formula & space group & case & theory & remark & result & measured \\
\hline
Au4Cu2Zn3 & C2/m & (001) surface, 5.9 Å film & BEEF-vdW & doubtful: it includes the strain energy of another functional's geometry & surface energy 0.74 J/m2 & - \\
ordered CsCl$_{0.75}$Br$_{0.25}$ & Pm$\bar{3}$m & S substitutional on Br ($\mathrm{S_{Br}}$), substituted fraction x = 1/4 & r2SCAN+D4 & - & net spin moment of the cell 1 μB; largest spin moment on one atom 0.874 μB & - \\
Ba2MgB2O6 & R-3m & - & HSE06 & - & calculated widest gap near the Fermi level 6.607 eV; calculated gap between filled and empty levels 6.607 eV & - \\
MgCu4Zn3 & P4/mmm & Ga substituting for Zn (site 3 of 3), 1 in 12 & PBEsol & - & substitution energy -0.06 eV & - \\
MoPt4 & I4/m & (100) surface, 9.3 Å film & r2SCAN & - & density of states within about 0.2 eV of the Fermi level 0.828 states/eV per atom & - \\
Nb-Mo-Al compound Nb$_3$Mo$_9$Al$_4$ & P$\bar{4}$m2 & neutral Mo vacancy ($\mathrm{V_{Mo}}$) (site 3 of 3), 32 atoms per supercell & vdW-DF2 & - & density of states within about 0.4 eV of the Fermi level 0.715 states/eV per atom & - \\
La-Au-Zn-Ga compound La$_2$Au$_4$ZnGa$_3$ & C222 & - & r2SCAN & - & density of states within about 0.4 eV of the Fermi level 0.527 states/eV per atom & - \\
barytocalcite BaC2CaO6 & - & point defect B(C) (site 2 of 2), 1 of 8 replaced & LDA & - & net spin moment of the cell 0.995 μB; largest spin moment on one atom 0.405 μB & - \\
Sc$_5$Sb$_4$S & I4/mmm & (0 0 1) face, film 14.2 angstroms in thickness & r2SCAN+D3(BJ)-ATM+SOC & - & work function 4.02 eV & - \\
tetragonal BaTiO3 & P4mm & - & HISS+SOC & - & calculated widest gap near the Fermi level 4.113 eV; calculated gap between filled and empty levels 4.113 eV & band gap 3.26 eV (tetragonal, 298 K) \\
MnFe2Ni3 & C2/m & - & r2SCAN & - & shortest distance between two atoms 2.483 Å & - \\
Na6AsPS8 & Pm & - & HSE06 & - & reflectance at 589 nm 9.701 %; refractive index at 589 nm 1.905; extinction coefficient at 589 nm 0.000; refractive index at 193 nm 2.060; extinction coefficient at 193 nm 0.931 & - \\
Pd4Ni & I4/mmm & - & r2SCAN & - & volume 14.2 Å³/atom & - \\
Zr$_8$CN$_7$ & P4/mmm & neutral Zr vacancy ($\mathrm{V_{Zr}}$) (site 2 of 4), 32 atoms per supercell & HSE06 & - & density of states within about 0.4 eV of the Fermi level 0.221 states/eV per atom & - \\
orthorhombic BeSiN2 & Pna21 & (010) surface, 5.7 Å film & HSE06 & - & electron affinity 2.00 eV & - \\
Sc$_4$CNS$_2$ & P2/m & - & HSE06 & - & volume 14.6 Å³/atom & - \\
strontium iron nitride Sr$_3$FeN$_3$ & P6$_3$/m & neutral Fe vacancy ($\mathrm{V_{Fe}}$), 28-atom simulation cell, with respect to the elemental phases & PBEsol & - & formation energy 4.48 eV & - \\
Li2BeGeSe4 & I-4 & - & HSE03 & - & electron effective mass 0.69 m_e & - \\
LaFI$_2$ & - & Ba substitutional on La ($\mathrm{Ba_{La}}$) in a sheet, substituted fraction x = 1/9 & r2SCAN+rVV10 & - & work function 6.84 eV & - \\
scandium ruthenium germanide Sc$_4$Ru$_7$Ge$_6$ & Im$\bar{3}$m & As substitutional on Ge ($\mathrm{As_{Ge}}$), substituted fraction x = 1/12 & vdW-DF3-opt1 & doubtful: it includes the strain energy of another functional's geometry & substitution energy -0.45 eV & - \\
beryllium copper sulfide BeCuS$_2$ & P$\bar{4}$m2 & - & LDA & - & density of states within about 0.4 eV of the Fermi level 0.480 states/eV per atom & - \\
barium calcium cadmium arsenide BaCaCdAs$_2$ & Cmc2$_1$ & (0 1 0) face, film 8.8 angstroms in thickness & r2SCAN & - & surface energy 0.70 J/m2 & - \\
titanium ruthenium antimonide Ti$_2$Ru$_3$Sb$_2$ & R3m & (11$\bar{2}$0) face, film 8.7 angstroms in thickness & r2SCAN & - & surface energy 1.80 J/m2 & - \\
Sc2Nb2Fe2Si3Ge & Cm & - & MACE-MPA-0 (machine-learned potential) & - & formation energy -0.61 eV/atom & - \\